DFT results

the gas-phase reaction MoO2(acac)2 + SiH(NH2)3 → MoH(O)2(acac) + Si(NH2)3(OC(CH3)(CHC(O)(CH3))) (second reactant: a molecular model of a hydride on nitride; surface modeled: silicon nitride; acac: acetylacetonate) was studied in transition-state theory with Eckart tunneling on r2SCAN-D4//ωB97X-D3(BJ) (ωB97X-V for some structures) (remark: not checked against measurements; part of the path wasn't followed, so the barrier may be higher), where its log10 of the rate constant in cm³ molecule⁻¹ s⁻¹ (100 °C, high-pressure limit) equals -32.2, its log10 of the rate constant in cm³ molecule⁻¹ s⁻¹ (200 °C, high-pressure limit) equals -28.8, its log10 of the rate constant in cm³ molecule⁻¹ s⁻¹ (300 °C, high-pressure limit) equals -26.5 and its log10 of the rate constant in cm³ molecule⁻¹ s⁻¹ (400 °C, high-pressure limit) equals -24.9. the gas-phase reaction Ru(tmm)(CO)2 + C6H5OH → RuH(OC6H5)(tmm)(CO)2 (second reactant: a molecular model of a phenolic hydroxyl; surface modeled: an oxidised carbon mask, or a resist; tmm: trimethylenemethane) was studied in transition-state theory with Eckart tunneling on r2SCAN-D4//ωB97X-D3(BJ) (remark: not checked against measurements; in ωB97M-V at 300 °C it's limited by the product's own Gibbs energy, so only an upper bound; a species has a lower, rearranged form; a lower saddle may exist; needs a change of spin, so may be far slower; the path was sought to a higher form of the product, so it may be slower; a species is a high-lying triplet, not what would really form), where its log10 of the rate constant in cm³ molecule⁻¹ s⁻¹ (100 °C, singlet path, high-pressure limit) equals -26.9, its log10 of the rate constant in cm³ molecule⁻¹ s⁻¹ (200 °C, singlet path, high-pressure limit) equals -24.1, its log10 of the rate constant in cm³ molecule⁻¹ s⁻¹ (300 °C, singlet path, high-pressure limit) equals -22.3 and its log10 of the rate constant in cm³ molecule⁻¹ s⁻¹ (400 °C, singlet path, high-pressure limit) equals -21.0. Within transition-state theory with Eckart tunneling on PW6B95-D3(BJ)//ωB97X-D3(BJ), the gas-phase abstraction Ru(chd)(CO)3 + Br → Ru(cyclo[CH2CHCHCHCHCH])(CO)3 + HBr (chd: 1,3-cyclohexadiene) (remark: not checked against measurements; overstated, as the saddle lies below the reactants) is found to have a log10 of the rate constant in cm³ molecule⁻¹ s⁻¹ (100 °C, high-pressure limit) of -9.7, a log10 of the rate constant in cm³ molecule⁻¹ s⁻¹ (200 °C, high-pressure limit) of -9.9, a log10 of the rate constant in cm³ molecule⁻¹ s⁻¹ (300 °C, high-pressure limit) of -10.1 and a log10 of the rate constant in cm³ molecule⁻¹ s⁻¹ (400 °C, high-pressure limit) of -10.3. the gas-phase protolysis Pt(MeCp)(CH3)3 + PH3 → Pt(CH3)3(PH2) + MeCpH (MeCpH: 1-methylcyclopentadiene) was studied in transition-state theory with Eckart tunneling on ωB97M-V//ωB97X-D3(BJ) (remark: this method missed its lab check on rates), where its log10 of the rate constant in cm³ molecule⁻¹ s⁻¹ (100 °C, high-pressure limit) equals -28.6, its log10 of the rate constant in cm³ molecule⁻¹ s⁻¹ (200 °C, high-pressure limit) equals -25.5, its log10 of the rate constant in cm³ molecule⁻¹ s⁻¹ (300 °C, high-pressure limit) equals -23.4 and its log10 of the rate constant in cm³ molecule⁻¹ s⁻¹ (400 °C, high-pressure limit) equals -21.9. gas-phase abstraction from Pt(CH$_{3}$)$_{2}$(CO)$_{2}$ by OH to form Pt(CH$_{2}$)(CH$_{3}$)(CO)$_{2}$ and H$_{2}$O was studied in transition-state theory with Eckart tunneling on PW6B95-D3(BJ)//ωB97X-D3(BJ) (remark: not checked against measurements; overstated, as the saddle lies below the reactants), where its log10 of the rate constant in cm³ molecule⁻¹ s⁻¹ (100 °C, high-pressure limit) equals -11.2, its log10 of the rate constant in cm³ molecule⁻¹ s⁻¹ (200 °C, high-pressure limit) equals -11.5, its log10 of the rate constant in cm³ molecule⁻¹ s⁻¹ (300 °C, high-pressure limit) equals -11.6 and its log10 of the rate constant in cm³ molecule⁻¹ s⁻¹ (400 °C, high-pressure limit) equals -11.7. gas-phase abstraction from W(CH$_{3}$)$_{6}$ by CH$_{3}$ to form W(CH$_{2}$)(CH$_{3}$)$_{5}$ and CH$_{4}$ was studied in transition-state theory with Eckart tunneling on PBE0-D3(BJ)//ωB97X-D3(BJ) (remark: not checked against measurements), where its log10 of the rate constant in cm³ molecule⁻¹ s⁻¹ (100 °C, high-pressure limit) equals -15.0, its log10 of the rate constant in cm³ molecule⁻¹ s⁻¹ (200 °C, high-pressure limit) equals -14.6, its log10 of the rate constant in cm³ molecule⁻¹ s⁻¹ (300 °C, high-pressure limit) equals -14.3 and its log10 of the rate constant in cm³ molecule⁻¹ s⁻¹ (400 °C, high-pressure limit) equals -14.1. the gas-phase ligand exchange Sc(MeCp)3 + Al(CH3)3 → Sc(MeCp)2(CH3) + Al(MeCp)(CH3)2 was studied in transition-state theory with Eckart tunneling on r2SCAN-D4//ωB97X-D3(BJ) (remark: not checked against measurements; overstated, as the saddle lies below the reactants), where its log10 of the rate constant in cm³ molecule⁻¹ s⁻¹ (100 °C, high-pressure limit) equals -16.6, its log10 of the rate constant in cm³ molecule⁻¹ s⁻¹ (200 °C, high-pressure limit) equals -16.4, its log10 of the rate constant in cm³ molecule⁻¹ s⁻¹ (300 °C, high-pressure limit) equals -16.2 and its log10 of the rate constant in cm³ molecule⁻¹ s⁻¹ (400 °C, high-pressure limit) equals -16.0. the protonolysis reaction Hf(CH$_{3}$O)$_{3}$I(g) + HI(g) → Hf(CH$_{3}$O)$_{2}$I$_{2}$(g) + CH$_{3}$OH(g) was studied in transition-state theory with Eckart tunneling on PBE0-D3(BJ)//ωB97X-D3(BJ) (remark: the same calculation in ωB97M-V missed its lab check on rates), where its log10 of the rate constant in cm³ molecule⁻¹ s⁻¹ (100 °C, high-pressure limit) equals -13.4, its log10 of the rate constant in cm³ molecule⁻¹ s⁻¹ (200 °C, high-pressure limit) equals -13.5, its log10 of the rate constant in cm³ molecule⁻¹ s⁻¹ (300 °C, high-pressure limit) equals -13.5 and its log10 of the rate constant in cm³ molecule⁻¹ s⁻¹ (400 °C, high-pressure limit) equals -13.5.